DFT results

With r2SCAN, we obtain for InBAsSb (Pmm2) (at 3 GPa) a d_max from In to its first coordination shell of 2.866 Å and a relative volume change of -4.285 %.